With DFT (r2SCAN), we obtain for hexagonal In3RhIr2Ti3 (P-62m) (remark: doubtful: the average over energy may be far from the value at the Fermi level itself, and can even change the other way) a density of states within about 0.4 eV of the Fermi level of 0.503 states/eV per atom.
With rSCAN, we obtain for cubic AuIn3 (Fm-3m) (remark: doubtful: it includes the strain energy of another functional's geometry) an energy of mixing from Au and In in the Im-3m structure of -21.64 meV/atom.
With r2SCAN+SOC, we obtain for tetragonal RhLaMgGe2 (I-4m2) a density of states within about 0.2 eV of the Fermi level of 0.397 states/eV per atom.
Calculations on tetragonal RhCuSrSb2 (P4/nmm) with DFT (PBEsol) yield a lowest optical phonon at the zone centre (negative if imaginary) of 19.25 cm⁻¹.
With WC, we obtain for the (010) surface of K2HgCl4 (C2/m) (8.3 Å film) an electron affinity of 3.23 eV.
With DFT (r2SCAN), we obtain for Fe substituting for Mn in Hf2MnRh (P4/mmm) (1 in 8) a substitution energy of 0.03 eV.
With vdW-DF-C09, we obtain for monoclinic Ga2V2Nb (C2/m) a density of states within about 0.2 eV of the Fermi level of 0.585 states/eV per atom.
Calculations on the (100) surface of Co4PtNi8 (C2/m) (7.8 Å film) with DFT (PBEsol) yield a net moment of 1.00 μB/atom.